Simulation summary

Task: estimate the rev-vdW-DF2 result for the band of the Si-O stretch of OH bonded to Si (mixed with the motion of the slab's own bonds; the lower in wavenumber of 2 such; one mode per cell) at the reacting site after the step O-H* + Hf(MeCp)2Me(OMe) → O-Hf(MeCp)2(OMe)* + CH4 on α-cristobalite SiO2(101) slab bearing 4.9 single silanols (≡Si-OH) per square nanometer of surface (lateral cell size 1.6 nm²) (remark: not checked against measurements; the product may have lower forms).
Answer: infrared intensity I_⊥ (per cell, field perpendicular to the surface plane) 65 km/mol

Task: estimate the r²SCAN+rVV10 result for the band of the antisymmetric deformation of CH3 bonded to C (mixed with the scissor of CH2 bonded to C and N; antisymmetric deformation of CH3 bonded to N; 7 modes per cell) at the reacting site after the step O-H* + Hf(NEtMe)4 → O-Hf(NEtMe)3* + HNEtMe on Si(100)-(2×1), with one OH and one H on each dimer, and every OH on the same side of the row (1.2 nm² cell) (remark: not checked against measurements; this method's intensities are noisy on Si and Ge, and weak ones by twofold or more; the product may have lower forms).
Answer: infrared intensity I_⊥ (per cell, field perpendicular to the surface plane) 11 km/mol